Calculated properties

According to DFT (r2SCAN), an O atom (of a hydroxyl; neighbours In at 2.18 Å (which has 3 O), In at 2.38 Å (6 O), In at 2.42 Å (5 O); H at 0.969 Å; 0.97 Å from the defect) at interstitial H (charge -1; as a hydroxyl; nearest metals Ga at 2.6 Å, In at 2.7 Å, In at 2.7 Å, In at 2.9 Å and Zn at 3.0 Å) in low-density a-InGaZnO4 (ρ = 5.24 g/cm³) (remark: not checked against measurements; a learned potential made the glass; metals trap two of the electrons, and in HSE06 such forms are almost never as stable as charge +1; includes a lasting rearrangement of the glass; without the cell's charged background, about 0.2 eV higher per unit of positive charge; with the core hole its sign may differ) has an initial-state ΔBE(O 1s) vs. the O mean in the defect-free film of 0.62 eV and a defect-induced initial-state shift in the O 1s binding energy of the same atom of 1.12 eV.